[MS-PBEl] Ir5RhPt2Al8 [#69] (remark: doubtful: it includes the strain energy of another functional's geometry): energy of mixing from Rh3PtAl4 and Ir3PtAl4 in the Pmmm structure = 0.331 meV/atom